DFT results

| Compound | Space group | Case | Theory | Result |
|---|---|---|---|---|
| palladium telluride (Pd3Te2) | Cmcm, No. 63 | (110) surface, 7.4 Å thick film | LDA | mean density of states in a window of roughly ±0.2 eV centred on EF 0.411 states/eV per atom |
| tantalum molybdenum nitride (Ta2MoN3) | P-6m2, No. 187 | (11-20) surface, 4.4 Å thick film | PBEsol | mean density of states in a window of roughly ±0.2 eV centred on EF 0.823 states/eV per atom |
| intermetallic CoPtNi2 | I-4m2, No. 119 | - | PBEsol+SOC | mean density of states in a window of roughly ±0.2 eV centred on EF 1.318 states/eV per atom; maximum local spin moment 1.775 Bohr magnetons; maximum absolute local orbital moment 0.084 Bohr magnetons |
| (100) intermetallic Y6In5Ga surface | Cmmm, No. 65 | 7.8 Å thick film | HSE06 | mean density of states in a window of roughly ±0.2 eV centred on EF 0.833 states/eV per atom |